bare W(110), reaction Hf(MeCp)2Me(OMe) → C14H19HfO* + H* (by C-H scission; Hf(MeCp)2Me(OMe) = methoxo(methyl)bis(methylcyclopentadienyl)hafnium) at a full inhibitor layer of 3-hexyne (bound by hexyne → C6H9* + ½ H2; 3.4 per nm²), 1.48 nm² cell, gas at 10 Pa by transition-state theory on r²SCAN+rVV10 (remark: not checked against measurements; a product has no bond to the surface, and might desorb; with estimated vibrations) -> base-10 logarithm of the reverse rate coefficient in s⁻¹ at 250 °C 3.7
clean TiN(100) surface, reaction Mo(C6H6)2 → C12H11Mo* + H* (by C-H scission, on the surface's metal atoms), 1.16 nm² cell, gas at 10 Pa by transition-state theory on rev-vdW-DF2//r²SCAN+rVV10 (remark: this method missed its lab check on sticking probabilities; a structure isn't fully relaxed) -> base-10 logarithm of the reverse rate coefficient in s⁻¹ at 250 °C -12.2, log10 of the probability of reaction per gas-surface collision at 250 °C -8.0